GGA-PBEsol gives Y2PdMn3In4 [P-4m2] a cell volume per atom of 21 Å³ per atom.
r²SCAN predicts that tantalum phosphide [Fm-3m, no. 225] has a cell volume per atom of 16 Å³ per atom.